ωB97M-V/SMD//B3LYP-D4 predicts that the aqueous Zr(OH)₃-OZr(OH)₃ + HF₂⁻ reaction (Zr–O cleavage, ZrO₂ cluster model) (extra explicit waters: 3, etchant: 1 M, path: new group binds to the metal first) (remark: this method missed its lab check; the metal has fewer neighbors than in many solids, so may react far more easily than its film; the metal may hold too few waters; ωB97M-V's barriers on metals are below measured ones; forms with a further bridge, which can be much lower, were left out) has a maximum Gibbs energy rise from the reactants or any minimum to a later transition state at 25 °C of 51.5 kJ/mol and a common logarithm of the transition-state theory (TST) rate per bond per second in 1 molar etchant at 25 °C of 3.8.

ωB97M-V/C-PCM//B3LYP-D4 gives aqueous Si–N bond cleavage in Si(NH₂)₂F-NHSiH₃ (Si3N4 cluster model) by H2O with the assistance of H₃PO₄ (3 extra explicit H2O, [etchant] = 1 M, associative pathway) (remark: this method missed its lab check; probably overstates the barrier, as another protonated group would leave first; ωB97M-V's Si-N barriers are far below those from measured etch rates) a free energy of activation ΔG_act (25 °C, max. rise from reactants or any prior minimum, even off-path) of 91.2 kJ/mol and a common logarithm of the transition-state theory (TST) rate per bond per second in 1 molar etchant at 25 °C of -3.2.

r²SCAN-D4/SMD//B3LYP-D4 gives the aqueous cleavage of the Si-O bond of Si(C2H5)(OH)2-OSiH3 (a cluster model of a low-k film or a silane's monolayer) by F⁻ (3 extra explicit H2O, [etchant] = 1 M, associative pathway) (remark: this method missed its lab check) a maximum Gibbs energy rise from the reactants or any minimum to a later transition state at 25 °C of 61.4 kJ/mol and a common logarithm of the transition-state theory (TST) rate per bond per second in 1 molar etchant at 25 °C of 2.0.

PBE0-D3(BJ)/SMD//B3LYP-D4 gives the aqueous-phase hydrolysis of the Si-O linkage by water in the Si(OSiH₃)₂Cl-OSiH₃ cluster representing SiO₂ (extra explicit H2O: 3, medium: pure water, mechanism: associative) (remark: this method missed its lab check) a maximum Gibbs energy rise from the reactants or any minimum to a later transition state at 25 °C of 64.5 kJ/mol and a log10(k_Eyring/s⁻¹) per bond at 25 °C in pure water of 1.5.

LC-ωPBE-D3(BJ)/SMD//B3LYP-D4 gives the aqueous cleavage of the Si-Si bond of SiH2(OH)-SiH2PH2 (a cluster model of phosphorus-doped silicon) by HF (3 extra explicit H2O, [etchant] = 1 M, associative pathway) (remark: this method missed its lab check) a maximum Gibbs energy rise from the reactants or any minimum to a later transition state at 25 °C of 101.7 kJ/mol and a common logarithm of the transition-state theory (TST) rate per bond per second in 1 molar etchant at 25 °C of -5.0.

PBE0-D3(BJ)/SMD//B3LYP-D4 gives the aqueous SiH₂F-GeH₃ + HF₂⁻ reaction (Si–Ge cleavage, SiGe cluster model) (3 extra explicit H2O, [etchant] = 1 M, associative pathway) (remark: this method missed its lab check; ωB97M-V's barriers for Ge and SiGe are far above those from measured etch rates) a maximum Gibbs energy rise from the reactants or any minimum to a later transition state at 25 °C of 51.6 kJ/mol and a common logarithm of the transition-state theory (TST) rate per bond per second in 1 molar etchant at 25 °C of 3.8.

LC-ωPBE-D3(BJ)/SMD//B3LYP-D4 gives the aqueous cleavage of the Si-N bond of Si(NH2)3-N(SiH3)2 (a cluster model of silicon nitride) by water (helped by NH4⁺) (3 further explicit waters, etchant at 1 mol/L, an alternative to the lowest path found, associative path) (remark: this method missed its lab check; ωB97M-V's Si-N barriers are far below those from measured etch rates) a maximum Gibbs energy rise from the reactants or any minimum to a later transition state at 25 °C of 92.3 kJ/mol.

PBE0-D3(BJ)/SMD//B3LYP-D4 predicts that H₃PO₄ attack on a Si(OH)₃-OSi(OH)₃ cluster representing SiO₂ with Si–O bond rupture in aqueous medium (3 extra explicit H2O, [etchant] = 1 M, second alternative to the lowest path found, associative) (remark: this method missed its lab check) has a maximum Gibbs energy rise from the reactants or any minimum to a later transition state at 25 °C of 69.3 kJ/mol.

LC-ωPBE-D3(BJ)/SMD//B3LYP-D4 predicts that the aqueous Si(OH)₂F-OSi(OH)₃ + NH₂O⁻ reaction (Si–O cleavage, SiO₂ cluster model) (3 extra explicit H2O, [etchant] = 1 M, associative pathway) (remark: this method missed its lab check) has a maximum Gibbs energy rise from the reactants or any minimum to a later transition state at 25 °C of 62.7 kJ/mol and a common logarithm of the transition-state theory (TST) rate per bond per second in 1 molar etchant at 25 °C of 1.8.

r²SCAN-D4/SMD//B3LYP-D4 predicts that the aqueous cleavage of the Si-O bond of Si(OSiH3)2F-OSiH3 (a cluster model of SiO2) by NH2O⁻ (3 further explicit waters, etchant at 1 mol/L, associative path) (remark: this method missed its lab check) has a maximum Gibbs energy rise from the reactants or any minimum to a later transition state at 25 °C of 51.2 kJ/mol and a common logarithm of the transition-state theory (TST) rate per bond per second in 1 molar etchant at 25 °C of 3.8.

LC-ωPBE-D3(BJ)/SMD//B3LYP-D4 predicts that aqueous-phase Si–N bond cleavage by H2O, aided by F⁻, in the SiN_x model cluster SiF₃-N(SiH₃)₂ (3 extra explicit H2O, [etchant] = 1 M, second alternative to the lowest path found, associative) (remark: this method missed its lab check; rough, as a constrained structure stands in for a saddle; ωB97M-V's Si-N barriers are far below those from measured etch rates) has a maximum Gibbs energy rise from the reactants or any minimum to a later transition state at 25 °C of 77.1 kJ/mol.

r²SCAN-D4/SMD//B3LYP-D4 predicts that Si–O bond scission in aqueous SiF₃-OSiH₃, a molecular model of SiO₂, by H2O with the aid of H₂SO₄ (microsolvated by 3 additional H2O, c(preassociated etchant) = 1 mol/L, associative path) (remark: this method missed its lab check) has a maximum Gibbs energy rise from the reactants or any minimum to a later transition state at 25 °C of 46.5 kJ/mol and a log10(k_Eyring/s⁻¹) per bond at 25 °C with 1 mol/L pre-associated etchant of 4.6.

r²SCAN-D4/SMD//B3LYP-D4 predicts that Si–N bond cleavage by aqueous HF₂⁻ in the silicon nitride cluster model Si(NH₂)₂F-NH₂ (3 extra explicit H2O, [etchant] = 1 M, associative pathway) (remark: this method missed its lab check; ωB97M-V's Si-N barriers are far below those from measured etch rates) has a maximum Gibbs energy rise from the reactants or any minimum to a later transition state at 25 °C of 31.2 kJ/mol and a common logarithm of the transition-state theory (TST) rate per bond per second in 1 molar etchant at 25 °C of 7.3.

LC-ωPBE-D3(BJ)/SMD//B3LYP-D4 predicts that H₂O₂-induced Zr–N bond breaking without O–O dissociation at an oxidized zirconium nitride surface in water (cluster model: ZrF₃-NHZr(OH)₃) (+3 explicit H₂O, c(etchant) = 1 mol/L, metal first coordinates the entering group, alternative to the most favorable path found) (remark: this method missed its lab check; the metal has fewer neighbors than in many solids, so may react far more easily than its film; the metal may hold too few waters; ωB97M-V's barriers on metals are below measured ones; forms with a further bridge, which can be much lower, were left out) has a maximum Gibbs energy rise from the reactants or any minimum to a later transition state at 25 °C of 60.0 kJ/mol.

ωB97M-V/C-PCM//B3LYP-D4 gives the aqueous cleavage of the Sn-O bond of Sn(OH)3-OSn(OH)3 (a cluster model of SnO2) by H3PO4 (3 further explicit waters, etchant at 1 mol/L, a path on which the metal first binds the new group) (remark: this method missed its lab check; rough, as its top isn't a saddle; the metal has fewer neighbors than in many solids, so may react far more easily than its film; the metal may hold too few waters; ωB97M-V's barriers on metals are below measured ones; forms with a further bridge, which can be much lower, were left out) a maximum Gibbs energy rise from the reactants or any minimum to a later transition state at 25 °C of 62.5 kJ/mol and a common logarithm of the transition-state theory (TST) rate per bond per second in 1 molar etchant at 25 °C of 1.8.

PBE0-D3(BJ)/SMD//B3LYP-D4 gives H₃PO₄-assisted hydrolysis of the Si–H bond of the silicon cluster model Si(SiH₃)₃-H in aqueous solution (3 additional explicit water molecules, 1 M etchant, direct pathway without adduct formation) (remark: this method missed its lab check) a maximum Gibbs energy rise from the reactants or any minimum to a later transition state at 25 °C of 140.5 kJ/mol and a common logarithm of the transition-state theory (TST) rate per bond per second in 1 molar etchant at 25 °C of -11.8.